Computed values

| compound | symmetry | case | theory | remark | result |
|---|---|---|---|---|---|
| HfS2 | Fd-3m | electrons | r²SCAN + SOC | The undoped crystal's own electrons and holes change the coefficient by 10 μV/K or more up to 10¹⁸ per cm³ at 900 K, and the second set's often at heavier doping and lower temperature too. Those values hang on the gap, and on giving electrons and holes the same relaxation time. r2SCAN usually makes a gap too narrow. HSE06 gives these bands a gap of 1.37 eV | absolute Seebeck coefficient S(T = 900 K) at doping level N = 1e+18 cm⁻³ -492 uV/K; absolute Seebeck coefficient S(T = 900 K) at doping level N = 1e+19 cm⁻³ -378 uV/K; absolute Seebeck coefficient S(T = 900 K) at doping level N = 1e+20 cm⁻³ -195 uV/K; absolute Seebeck coefficient S(T = 900 K) at doping level N = 1e+21 cm⁻³ -73 uV/K |
| double perovskite InSr<sub>2</sub>SbO<sub>6</sub> | - | n-type conduction | HSE06 + SOC | - | absolute Seebeck coefficient S(T = 900 K) at doping level N = 1e+18 cm⁻³ -501 uV/K; absolute Seebeck coefficient S(T = 900 K) at doping level N = 1e+19 cm⁻³ -306 uV/K; absolute Seebeck coefficient S(T = 900 K) at doping level N = 1e+20 cm⁻³ -130 uV/K |
| potassium hexafluoroaurate (KAuF<sub>6</sub>) | R-3m, #166 | n-type conduction | r²SCAN + SOC | - | absolute Seebeck coefficient S(T = 900 K) at doping level N = 1e+18 cm⁻³ -875 uV/K; absolute Seebeck coefficient S(T = 900 K) at doping level N = 1e+19 cm⁻³ -677 uV/K; absolute Seebeck coefficient S(T = 900 K) at doping level N = 1e+20 cm⁻³ -478 uV/K; absolute Seebeck coefficient S(T = 900 K) at doping level N = 1e+21 cm⁻³ -278 uV/K |
| beta-tridymite silica | P6<sub>3</sub>/mmc, #194 | n-type conduction | HSE06 + SOC | - | absolute Seebeck coefficient S(T = 900 K) at doping level N = 1e+18 cm⁻³ -573 uV/K; absolute Seebeck coefficient S(T = 900 K) at doping level N = 1e+19 cm⁻³ -375 uV/K; absolute Seebeck coefficient S(T = 900 K) at doping level N = 1e+20 cm⁻³ -186 uV/K |